Computed values

the reaction Ru(CO)3* → Ru(CO)2* + CO* on Ru(10-15) / harmonic transition-state theory on r²SCAN+rVV10//rev-vdW-DF2 (remark: the same calculation in rev-vdW-DF2 missed its lab check on barriers) / log10 of the forward rate constant in s⁻¹ at 200 °C 12.8 / log10 of the forward rate constant in s⁻¹ at 300 °C 12.8 / log10 of the forward rate constant in s⁻¹ at 400 °C 12.9 / base-10 logarithm of the per-site reverse rate constant in s⁻¹ at 300 °C and unit coverages 10.2